DFT results

Electrons in the conduction band of MgHgCd₂Se₄ (space group I-42m, no. 121) was studied in HSE06 + SOC, where its Seebeck coefficient at 600 K (doping 1e+18 per cm³) equals -327 μV/K, its Seebeck coefficient at 600 K (doping 1e+19 per cm³) equals -149 μV/K and its Seebeck coefficient at 600 K (doping 1e+20 per cm³) equals -46 μV/K.
Within HSE06 + SOC, mobile holes (h⁺) in P₂TeO₆F₂ (space group P-3, no. 147) is found to have a Seebeck coefficient at 600 K (doping 1e+18 per cm³) of 729 μV/K, a Seebeck coefficient at 600 K (doping 1e+19 per cm³) of 531 μV/K, a Seebeck coefficient at 600 K (doping 1e+20 per cm³) of 334 μV/K and a Seebeck coefficient at 600 K (doping 1e+21 per cm³) of 151 μV/K.
Within r2SCAN + SOC, mobile holes (h⁺) in BaPd₂P₂ (space group P4/mmm, no. 123) (remark: The undoped crystal's own electrons and holes change the coefficient by 10 μV/K or more up to 10²¹ per cm³ at 300 K, up to 10²¹ at 600 K and up to 10²¹ at 900 K, and the second set's often at heavier doping and lower temperature too. Those values, of which some even have their sign reversed, hang on the overlap, and on giving electrons and holes the same relaxation time. r2SCAN can close a real gap) is found to have a Seebeck coefficient at 600 K (doping 1e+18 per cm³) of -4 μV/K, a Seebeck coefficient at 600 K (doping 1e+19 per cm³) of -4 μV/K, a Seebeck coefficient at 600 K (doping 1e+20 per cm³) of -4 μV/K and a Seebeck coefficient at 600 K (doping 1e+21 per cm³) of -10 μV/K.
Mobile holes (h⁺) in tetragonal PbTiO₃ (space group P4mm, no. 99) was studied in HSE06 + SOC, where its Seebeck coefficient at 600 K (doping 1e+18 per cm³) equals 573 μV/K, its Seebeck coefficient at 600 K (doping 1e+19 per cm³) equals 376 μV/K, its Seebeck coefficient at 600 K (doping 1e+20 per cm³) equals 188 μV/K and its Seebeck coefficient at 600 K (doping 1e+21 per cm³) equals 58 μV/K.